Compound & Space group & System & Functional & Remark & Result \\
\hline
Mo3Ag & P2/m & - & MS-PBEl & - & density of states within about 0.2 eV of the Fermi level 0.744 states/eV per atom; mean Fermi velocity 3.940 10⁵ m/s \\
IrNiCu2 & Pmm2 & - & r2SCAN & - & density of states within about 0.2 eV of the Fermi level 1.135 states/eV per atom; mean Fermi velocity 2.509 10⁵ m/s; Drude plasma energy (mean over directions) 5.002 eV; resistivity times mean free path, ρλ (mean over directions) 7.702 10⁻¹⁶ Ω m² \\
PtAu3 & C2/m & - & LDA & - & density of states within about 0.2 eV of the Fermi level 0.403 states/eV per atom; mean Fermi velocity 7.545 10⁵ m/s \\
Ti$_2$Se$_3$ & R-3c, #167 & +1% biaxial strain in the (0001) plane, other dimensions held & OFR2 & - & density of states within about 0.2 eV of the Fermi level 0.705 states/eV per atom; energy relative to the unstrained cell 1.680 meV/atom; mean in-plane stress, positive in tension 1.637 GPa \\
Mg$_2$NiAg & Fm-3m, #225 & on the lattice of Mg2PtAg & WC & - & density of states within about 0.2 eV of the Fermi level 0.450 states/eV per atom; mean Fermi velocity 7.683 10⁵ m/s; largest spin moment on one atom 0.000 μB \\
Ba2IrZnO6 & Fm-3m & (001) biaxial strain, ε = -2% & LDA & not the ground state & density of states within about 0.2 eV of the Fermi level 0.705 states/eV per atom; spin polarisation near the Fermi level 17.35 %; largest spin moment on one atom 0.800 μB \\
TaNbCu3Al3 & P4mm & - & WC & - & density of states within about 0.2 eV of the Fermi level 0.524 states/eV per atom \\
BaCaLa$_2$Au & P4/mmm, #123 & - & HSE06 & - & density of states within about 0.2 eV of the Fermi level 1.026 states/eV per atom \\
Y$_2$PdSn$_3$ & Cm, #8 & on the lattice of Ca2PdSn3 & vdW-DF3-opt1 & doubtful: a control may not isolate what it is meant to, or may not be quite as described & density of states within about 0.2 eV of the Fermi level 0.508 states/eV per atom \\
MnCo$_2$Pd & P4mm, #99 & at 9 GPa & PBEsol & - & density of states within about 0.2 eV of the Fermi level 0.964 states/eV per atom; mean Fermi velocity 2.603 10⁵ m/s; spin polarisation near the Fermi level -6.67 %; largest spin moment on one atom 3.250 μB \\
Y$_2$Ir$_2$In & Immm, #71 & - & MS-PBEl & - & density of states within about 0.2 eV of the Fermi level 0.695 states/eV per atom \\
MnCuAl & P4/nmm, #129 & - & r2SCAN & - & density of states within about 0.2 eV of the Fermi level 0.622 states/eV per atom; shear modulus (Hill average) 97.95 GPa; Young's modulus (Hill average) 248.9 GPa; elastic constant C11 282.1 GPa; elastic constant C12 126.6 GPa; elastic constant C13 149.1 GPa \\
CsRbCd$_2$Bi$_2$ & P4mm, #99 & - & PBEsol & - & density of states within about 0.2 eV of the Fermi level 0.125 states/eV per atom; shear modulus (Hill average) 9.17 GPa; Young's modulus (Hill average) 23.43 GPa; elastic constant C11 38.80 GPa; elastic constant C12 10.07 GPa; elastic constant C13 10.72 GPa \\
FeRhPt$_4$ & Amm2, #38 & - & HISS & - & density of states within about 0.2 eV of the Fermi level 0.288 states/eV per atom; spin polarisation near the Fermi level -32.27 %; largest spin moment on one atom 3.743 μB \\
Ti$_2$AgCu & P4mm, #99 & on the lattice of Hf2AgCu & HSE06 & - & density of states within about 0.2 eV of the Fermi level 0.535 states/eV per atom; mean Fermi velocity 4.112 10⁵ m/s \\
Ba$_2$LiAuAs$_2$ & P-6m2, #187 & +2% biaxial strain in the (10-10) plane & r2SCAN+rVV10 & - & density of states within about 0.2 eV of the Fermi level 0.020 states/eV per atom; energy relative to the unstrained cell 6.493 meV/atom; mean in-plane stress, positive in tension 1.860 GPa \\